compound, case, theory, remark, result
the sublimation Li2(C10H18N3)2(s) → Li2(C10H18N3)2(g) (C10H18N3 has SMILES CN(C)Cc1ccc(CN(C)C)[n-]1), "molecular crystal, space group P21/c, 4 formula units per primitive cell", PBE0-D4//rev-vdW-DF2, the same calculation in rev-vdW-DF2 missed its lab check on differences between like compounds, "electronic sublimation energy (no vibrational corrections) 115.7 kJ/mol; subl. enthalpy (298 K, ΔE_static − 2RT approximation) 110.7 kJ/mol; D4 dispersion contribution to the static sublimation energy 123.9 kJ/mol"
formation of gas-phase HgI2 from crystalline HgI2, "layered structure, space group P42/nmc, 2 formula units per primitive cell", rev-vdW-DF2, "this method missed its lab check on differences between like compounds; the volume may be wrong, to judge by measurements; this functional's sublimation energies depend on the pseudopotentials", electronic sublimation energy (no vibrational corrections) 89.5 kJ/mol; ΔH_subl at T = 298 K 85.8 kJ/mol
sublimation 1/2 Zr2(hmds)2(NMe2)4Cl2(s) → ZrC10ClH30N3Si2(g), "molecular crystal, space group C2/c, 2 formula units per primitive cell", rev-vdW-DF2, this method missed its lab check on differences between like compounds; this functional's sublimation energies depend on the pseudopotentials, "electronic sublimation energy (no vibrational corrections) 124.6 kJ/mol; subl. enthalpy (298 K, ΔE_static − 2RT approximation) 119.6 kJ/mol"
sublimation 1/2 Dy2(C7H11O4)6(s) → DyC21H33O12(g) (C7H11O4 has SMILES CCOC(=O)C=C([O-])OCC), "molecular crystal, space group P-1, 2 formula units per primitive cell", rev-vdW-DF2, this method missed its lab check on differences between like compounds; a free molecule wasn't fully relaxed; this functional's sublimation energies depend on the pseudopotentials, "electronic sublimation energy (no vibrational corrections) 207.9 kJ/mol; subl. enthalpy (298 K, ΔE_static − 2RT approximation) 202.9 kJ/mol"
solid Cr(C9H10S)(CO)3 (C9H10S has SMILES CC1SCc2ccccc21), "molecular crystal, space group P21, 2 formula units per primitive cell", r2SCAN-D4//rev-vdW-DF2, the same calculation in rev-vdW-DF2 missed its lab check on differences between like compounds, electronic sublimation energy (no vibrational corrections) 114.3 kJ/mol; ΔH_subl at T = 298 K 108.7 kJ/mol; D4 dispersion contribution to the static sublimation energy 61.0 kJ/mol
solid BNH3F3, "molecular crystal, space group Pbca, 8 formula units per primitive cell", PBE0-D4//rev-vdW-DF2, the same calculation in rev-vdW-DF2 missed its lab check on differences between like compounds; the molecule's bonding changes as it leaves the crystal, electronic sublimation energy (no vibrational corrections) 117.8 kJ/mol; ΔH_subl at T = 298 K 111.7 kJ/mol; D4 dispersion contribution to the static sublimation energy 30.2 kJ/mol
sublimation of 2 mol of solid CdI2 to 1 mol of gaseous Cd2I4, "layered structure, space group P3m1, 13 formula units per primitive cell", r2SCAN-D4//rev-vdW-DF2, the same calculation in rev-vdW-DF2 missed its lab check on differences between like compounds, "electronic sublimation energy (no vibrational corrections) 196.6 kJ/mol; subl. enthalpy (298 K, ΔE_static − 2RT approximation) 191.7 kJ/mol"
sublimation 2 Ho(O2CtBu)3(s) → Ho2C30H54O12(g), "chain structure, space group P63/m, an ordered model of a disordered crystal", rev-vdW-DF2, "this method missed its lab check on differences between like compounds; the volume may be wrong, to judge by measurements; this functional's sublimation energies depend on the pseudopotentials", electronic sublimation energy (no vibrational corrections) 302.0 kJ/mol; ΔH_subl at T = 298 K 297.4 kJ/mol